Cd1 Te1 (F-43m, cubic), under uniaxial compression along [100], all other stress components relaxed by DFT (r2SCAN) → compressive Cauchy stress at a compressive strain of 24% 2.66 GPa, compressive Cauchy stress at a compressive strain of 26% 2.84 GPa, compressive Cauchy stress at a compressive strain of 28% 3.08 GPa
ZnO (P63mc), wurtzite structure, in compression along [2-1-10], other stresses relaxed by RPBE → compressive Cauchy stress at a compressive strain of 12% 16.3 GPa